compound, symmetry, system, theory, remark, result, measured
Li18Th9As17Se, R3m, -, HSE06, -, calculated maximum gap around the Fermi energy 1.446 eV; calculated gap between the highest occupied and lowest unoccupied levels 0.000 eV, -
CaNa2GeCl6, "R3, #146", "substitutional bromine on the chlorine site (Br_Cl) (site 1 of 2), 1/24 substitution", HSE06, -, calculated maximum gap around the Fermi energy 4.936 eV; calculated gap between the highest occupied and lowest unoccupied levels 4.936 eV, -
iodine (I), "C2, #5", "selenium on a lattice site (Se_I) (site 3 of 4), 1/24 substitution", HSE06+D3(BJ), doubtful, calculated maximum gap around the Fermi energy 0.915 eV, undoped I (Cmce): band gap = 1.25 eV
Zn3HgSTe3, "P3m1, #156", "neutral missing zinc atom (v_Zn) (next to 3 S and 1 Te), supercell size: 32 atoms", PBEsol, -, calculated maximum gap around the Fermi energy 0.617 eV; calculated gap between the highest occupied and lowest unoccupied levels 0.000 eV, -